Task: estimate the r2SCAN result for orthorhombic Ba₂TiOS₃ (space group Immm, no. 71) (remark: doubtful: two programs disagree under PBEsol; without LO-TO splitting).
Answer: highest zone-center phonon 352 cm⁻¹

Q: What does PBEsol give for In2GaBSb2As2 (space group Pmm2) (on the lattice of In2GaBSb2P2) (remark: without LO-TO splitting)?
A: The highest zone-center phonon is 558 cm⁻¹.

Q: What does N12 give for FeAsTe (space group P21/c) (-3% uniaxial strain along [010], other dimensions held) (remark: without LO-TO splitting)?
A: The highest zone-center phonon is 366 cm⁻¹.

Task: estimate the PBEsol result for Cu3Au-type Pd₃Sn (+0.75% isotropic strain within the (111) plane) (remark: without LO-TO splitting).
Answer: highest zone-center phonon 204 cm⁻¹